Computed values

* methylated amorphous SiO2 (a model of SiOCH), with 2.8 Si-CH3 and 1.4 OH per nm², carrying the product of Ru(chd)(CO)3 → Ru(chd)(CO)2* + CO, reaction Ru(chd)(CO)2* + H2 → Ru(chd)(CO)2(H2) (which leaves the surface), lateral cell area: 1.45 nm²: r2SCAN+rVV10 (remark: not checked against measurements; one patch of a glass that a learned potential made; the slab may have a lower form) activation barrier (from the adsorbed state) 0.35 eV, transition-state energy (relative to the separated reactants) 0.27 eV, reaction energy (from the separated reactants to the adsorbed products) -0.37 eV, reaction energy (from the separated reactants to the separated products) 0.20 eV, desorption energy of the gaseous product 0.57 eV
* hydroxylated α-Al2O3(0001), with 15.3 bridging OH per nm², reaction O-H* + AlMe2(OiPr) → O-AlMe2* + iPrOH (first ligand exchange), periodic cell with a 1.37 nm² cross section: rev-vdW-DF2//r2SCAN+rVV10 (remark: r2SCAN+rVV10 missed its lab check on barriers) activation barrier (from the adsorbed state) 0.54 eV, transition-state energy (relative to the separated reactants) -1.50 eV, reverse barrier (from the adsorbed products) 0.32 eV, overall barrier (largest rise from any state to a later one, desorption included) 1.50 eV
* Si(111) with one H on each top Si atom, etch step (*Si)3SiBr + Br(g) → (*Si)2SiBr2 + *Si• (Br• breaking the Si-Si back bond), lateral cell area of 1.15 nm²: rev-vdW-DF2//r2SCAN+rVV10 (remark: r2SCAN+rVV10 missed its lab check on barriers; a barrierless path may exist; its electronic state is in doubt; semilocal DFT tends to lower or remove radicals' barriers; the etchant has already bound at the start; the saddle may be that of another motion) activation barrier (from the start of the path) 0.52 eV, overall barrier (largest rise from any state to a later one) 0.54 eV
* clean TiN(100), reaction ZnEt2 → ZnEt* + Et* (ZnEt2 = diethylzinc), lateral cell area: 1.16 nm²: RPBE//r2SCAN+rVV10 (remark: r2SCAN+rVV10 missed its lab check on barriers) activation barrier (from the adsorbed state) 1.20 eV, transition-state energy (relative to the separated reactants) 1.54 eV
* bare Cu(111) slab, reaction [C6H8]H* + RuO4 → [C6H8]ORuO2(OH)* at a full inhibitor layer of 1-hexyne (bound by BuCCH → C6H9* + ½ H2; 6.1 per nm²), lateral cell area: 1.48 nm²: r2SCAN+rVV10 (remark: not checked against measurements; an unconfirmed saddle; the adsorbed precursor is ionized, so this holds only at about one per cell) activation barrier (from the adsorbed state) 1.32 eV
* bare Si0.5Ge0.5(100), with buckled dimers (p(2×2)), etch step (*Ge)2(*SiBr)GeBr → (*Ge)2GeBr2 + *Si (Br moving from its neighbour; once the site has reacted with 1 Br2), lateral cell area of 1.22 nm²: RPBE//r2SCAN+rVV10 (remark: r2SCAN+rVV10 missed its lab check on barriers; a higher saddle may lie on the way; one random arrangement of the alloy; other bonds change too; the saddle covers only a later part of the step) activation barrier 0.51 eV
* β-ZrF<sub>4</sub> (100) surface, ligand transfer F* + TiCl4 → Cl* + TiFCl3, which hands Cl to a top Zr atom (originally bonded to 6 F), lateral cell area of 1.54 nm²: rev-vdW-DF2//r2SCAN+rVV10 (remark: r2SCAN+rVV10 missed its lab check on barriers; a higher saddle may lie on the way; a lower path may exist; the saddle may be that of another motion) activation barrier (from the adsorbed state) 0.37 eV, transition-state energy (relative to the separated reactants) -0.17 eV, reverse barrier (from the adsorbed products) 0.06 eV, overall barrier (largest rise from any state to a later one, desorption included) 0.61 eV
* 4H-SiC(000-1), otherwise H-terminated, reaction BH3(g) → BH2* + H* (dissociative adsorption) at two neighbouring top atoms (bare C and bare C), 0.98 nm² slab cell: r2SCAN+rVV10 (remark: this method missed its lab check on barriers; a spin crossing wasn't calculated; no saddle was found; the barrier from the intact adsorbed state is unknown) activation barrier (from the start of the path) 0.00 eV
* (110) facet of MgF<sub>2</sub>, ligand transfer F* + Hacac → acac* + HF, which hands acac to a top Mg atom (originally bonded to 5 F), lateral cell area of 1.58 nm²: RPBE//r2SCAN+rVV10 (remark: r2SCAN+rVV10 missed its lab check on barriers; a lower path may exist; no saddle was found; the product has a lower form) activation barrier (from the adsorbed state) 1.71 eV
* (0001) surface of β-Si<sub>3</sub>N<sub>4</sub> terminated by NH<sub>2</sub> (6.0 nm⁻²) and NH (6.0 nm⁻²), etch step (*N)2SiF2 + MeOH(g) → (*N)SiF2(OCH3) + *NH (MeOH breaking the Si-N back bond; once the site has reacted with 1 HF; the site also has a dative bond to *NH2), periodic slab with a lateral area of 1.50 nm²: HSE06-D3(BJ)//r2SCAN+rVV10 with a ωB97M-V cluster correction (remark: r2SCAN+rVV10 missed its lab check on barriers) activation barrier (from the adsorbed state) 1.94 eV, transition-state energy (relative to the separated reactants) 1.39 eV
* bare W(110) slab, reaction MoO2(acac)2 → MoO2(acac)* + acac* (MoO2(acac)2 = bis(acetylacetonato)dioxomolybdenum), lateral cell area: 1.48 nm²: RPBE//r2SCAN+rVV10 (remark: r2SCAN+rVV10 missed its lab check on barriers; a higher saddle may lie on the way; other bonds change too; the adsorbed molecule has a nearly broken bond) activation barrier (from the adsorbed state) 0.48 eV
* amorphous HfO<sub>2</sub> surface with an OH density of 6.7 nm⁻², reaction O-H* + SiMe3(NEt2) → O-SiMe3* + HNEt2 (SiMe3(NEt2) = (diethylamino)trimethylsilane), lateral cell area: 1.19 nm²: ωB97M-V//r2SCAN+rVV10 (remark: r2SCAN+rVV10 missed its lab check on barriers; one patch of a glass that a learned potential made; the saddle covers only part of the step) activation barrier (from the adsorbed state) 0.80 eV, transition-state energy (relative to the separated reactants) -0.35 eV